First-principles data

With r2SCAN+rVV10, we obtain for Cd3GeI8 (R-3m, #166) (under biaxial strain of -0.5% in the (0001) plane) a mean atomic volume of 35.7 Å3/atom. Calculations on Ba3MgO4 (Cmmm, #65) with LDA yield an average electron effective mass of 0.57 m_e.